Formula; Space group; Case; Functional; Density [g/cm^3]; Mean nearest-neighbour distance [Å]; Shortest center-to-vertex distance in the O coordination polyhedron [Å]; Distance from oxygen to the furthest atom in its first coordination sphere [Å]; avg. transverse strain εT [%]
Ba3SrO4; Pm-3m; +1.5% [001] uniaxial strain; PBE; 5.632; 2.732; 2.732; 2.784; -0.392